Calculated properties

1. amorphous phase of InGaZnO4 (3 K/ps quench), Ga atom (bonded to 4 O; 2.67 Å from the defect) at an O vacancy (charge +2; the missing O was bonded to 1 In, 1 Ga and 2 Zn; nearest metals Zn at 2.2 Å, In at 2.5 Å, Ga at 2.7 Å, Zn at 3.0 Å and In at 3.5 Å): DFT-r2SCAN (remark: such values missed their lab check; a learned potential made the glass; includes a lasting rearrangement of the glass) C_Q (e²qQ/h) of ⁷¹Ga -26.2 MHz, quadrupolar asymmetry 0.76
2. Al on N's site in a stack of amorphous Al2O3 between TiN(001) electrodes with 5.2 more O per nm², 2.1 Å from the electrode's outer plane at interface 1, at a site bonded to 5 Ti, 8.6×10¹³ per cm²: LAK (remark: one site in one model; the defect moves or rebonds away from this site; includes another atom's leaving its site) Q_Bader(Al) 2.60 e
3. Co(0001) with adsorbed GaCl3 and no other surface species or termination layer, associative (non-dissociative) adsorption at 1.19 nm⁻²: r2SCAN+rVV10 (remark: at best metastable, as a reacted form is lower in r2SCAN+rVV10) Bader charge on the adsorbate (net, positive for electron loss) -0.52 e, Φ(with adsorbate) − Φ(without adsorbate) 0.28 eV, absolute Hirshfeld spin moment of the adsorbate 0.07 μB
4. elemental silicon in Fd-3m, Sn_Si at the (111) CTB, charge state 0: HSE06 on r2SCAN geometries (VASP) (remark: not checked against measurements) segregation energy at the site closest to the fault plane (negative = bound) -0.050 eV
5. fluorinated α-Al2O3(0001), with 15.3 F per nm², ligand transfer F* + Si(CH3)4 → CH3* + SiF(CH3)3, which hands CH3 to a top Al atom (originally bonded to 3 O and 3 F), 1.37 nm² cell: r2SCAN+rVV10 (remark: not checked against measurements; a surface atom is also pulled from its site; the product has a lower form) reaction energy from the separated reactants to the separated products 2.66 eV, desorption energy of the volatile product 0.82 eV
6. pristine Ru(0001) slab, band of the symmetric N-C stretch of CH3 bonded to N (mixed with the rock of CH3 bonded to N; 4 modes per cell) at the reacting site after the step Hf(NMe2)4 → Hf(NMe2)3* + NMe2*, 1.0 nm² supercell: DFT-PBEsol (remark: such values missed their lab check in r2SCAN+rVV10; the product may have lower forms) intensity-weighted mean harmonic frequency 954 cm-1
7. amorphous In-Ga-Zn oxide (In:Ga:Zn = 3:2:1), O atom (bonded to 3 Ga; 1.96 Å from the defect) at interstitial H (charge +1; as a hydroxyl; nearest metals Ga at 2.4 Å, Ga at 2.7 Å, In at 2.8 Å, Ga at 3.1 Å and Ga at 3.4 Å): DFT-r2SCAN (remark: such values missed their lab check; a learned potential made the glass) ¹⁷O C_Q 3.21 MHz, quadrupolar asymmetry 0.31
8. magnesium monoxide in Fm-3m, fluorine on the oxygen site, Δμ_i = 0 for all elements, relative to the elemental phases: rev-vdW-DF2 with HSE06 band edges (remark: not checked against measurements) defect formation energy E^f for a mid-gap Fermi level -0.09 eV, equilibrium charge state for a mid-gap Fermi level 1 e